At the transition-state theory on optB88-vdW//r2SCAN+rVV10 (no better than guessing on published processes) level, the initial uptake of tetrakis(dimethylamido)hafnium after the inhibitor acetic acid (100 Pa; a full layer wherever it stays) on bare Cu(111) versus amorphous SiO2 with 4.1 OH per nm² (precursor at 10 Pa) (remark: r2SCAN+rVV10 missed its lab check on sticking probabilities; first steps on ideal surfaces, not a film's selectivity; one patch of a glass that a learned potential made; the limits are for a further step that takes 1 s or no time; the slab has a lower form; this approach missed its lab check on selectivity; uptake on Cu(111) is rough; uptake on SiO2 is rough) shows a lower bound on the orders of magnitude by which uptake is faster on Cu(111) than on SiO2 at 150 °C of -16.6 and an upper limit of log10 of the uptake rate on Cu(111) over that on SiO2 at 150 °C of -7.6.